DFT results

compound & symmetry & case & theory & remark & result \\
\hline
Kr & P63/mmc & +2% uniaxial strain along [1-100] & rVV10 & - & lowest zone-centre optic mode frequency (negative when imaginary) 30.48 cm^-1 \\
CrGeO$_{3}$ & Pmma & AFM, alternating (100) planes & HSE06 hybrid DFT & doubtful: it includes the strain energy of another functional's geometry & ΔE vs. ferromagnetic start -76.38 meV per Cr atom \\
BaAl2TiO6 & R-3 & - & MACE-MPA-0+D3(BJ) (machine-learned potential) & - & lowest zone-centre optic mode frequency (negative when imaginary) 51.65 cm^-1 \\
MoWN$_{2}$ & P$\bar{6}$m2 & - & SCAN & - & computed E$_{g}$ 0.00 eV \\
Ge3Si5 & Fmm2 & - & r2SCAN+rVV10 & doubtful: it includes the strain energy of another functional's geometry & ΔE$_{f}$ 0.01 eV atom⁻¹ \\
ScW$_{5}$ & C2/m & - & DFT (PBEsol) & - & lowest zone-centre optic mode frequency (negative when imaginary) 124.9 cm^-1 \\
Ag$_{2}$AuIn & P4/mmm & - & DFT (PBEsol) & - & second-order elastic constant C$_{13}$ 101.2 GPa; second-order elastic constant C$_{33}$ 137.2 GPa; second-order elastic constant C$_{44}$ 37.44 GPa; ν$_{VRH}$ 0.395 \\
MoAl$_{5}$ & R$\bar{3}$c & - & PET-OMAD-S (machine-learned potential) & - & ΔE$_{f}$ -0.23 eV atom⁻¹ \\
HfZr$_{3}$S$_{3}$Se$_{5}$ & Cm & strained +4.5% in shear between [010] and [100] & HSE06+D3 & - & computed E$_{g}$ 1.09 eV \\
Zr$_{5}$Ge$_{3}$ & P6$_{3}$/mcm & - & PET-MAD-S 1.6 (machine-learned potential) & - & average volume per atom 19.9 Å^3/atom \\
Ca$_{2}$HfSe$_{4}$ & I4/mmm & - & HSEsol & - & computed E$_{g}$ 0.45 eV \\
TaPd6Sb & P4/mmm & - & PBEsol+DMFT & - & largest persistent d-electron local moment in the paramagnet 0.033 Bohr magnetons; largest instantaneous d-shell magnetic moment 0.751 Bohr magnetons; quasiparticle mass renormalisation 1.026 \\
LaLuAl2O6 & P4/mmm & at 12 GPa & SCAN0 & - & computed direct band gap 6.355 eV \\
C$_{4}$H$_{4}$Cl$_{2}$HgN$_{2}$ & C2/c & - & r2SCAN+D3(BJ) & - & ρ$_{calc}$ 3.464 g/cc; average distance from each atom to its closest neighbor 1.462 Å; cell parameter a 10.01 Å; b lattice parameter 12.97 Å; lattice parameter c 7.130 Å; conventional-cell β 133.3 deg \\
BaMn$_{2}$F$_{6}$ & P$\bar{3}$1m & - & mBJ & doubtful & electron effective mass 7.18 m₀ \\
Ba$_{5}$As$_{3}$ & P6$_{3}$/mcm & - & OFR2 & - & computed E$_{g}$ 0.00 eV \\
TaIr$_{3}$O$_{8}$ & R$\bar{3}$ & - & DFT (PBEsol) & - & bulk elastic modulus 318 GPa \\
C$_{10}$H$_{9}$N$_{3}$ & P$\bar{1}$ & - & optB88-vdW & doubtful & directionally averaged hole effective mass (harmonic mean) 4.795 m₀ \\
TiSn$_{3}$SSe$_{7}$ & P3m1 & - & r2SCAN+D3(BJ) & - & electron effective mass 0.73 m₀ \\
A15 V$_{3}$Sn & - & -1% (111) biaxial strain & WC & doubtful: the average over energy may be far from the value at the Fermi level itself, and can even change the other way & N(E) within ~0.2 eV of E$_{F}$ 1.566 states/eV per atom \\
Mg$_{4}$LaAl$_{3}$ & P4/mmm & -3% (100) biaxial strain & TM & - & N(E) within ~0.2 eV of E$_{F}$ 0.338 states/eV per atom; half-trace of the in-plane stress tensor (compression negative) -3.274 GPa \\
Mn6FeInO2 & Fm-3m & -2.4% biaxial strain in the (001) plane & HSE06 hybrid DFT & - & maximum local spin moment 4.098 Bohr magnetons \\
Pd$_{3}$Pt$_{3}$Al$_{8}$ & P2/m & - & r2SCAN meta-GGA & - & ΔE$_{f}$ -0.77 eV atom⁻¹ \\
H$_{4}$MnO$_{2}$Cl$_{2}$ & C2/m & - & r2SCAN meta-GGA & not the ground state; doubtful & directionally averaged hole effective mass (harmonic mean) 1.966 m₀ \\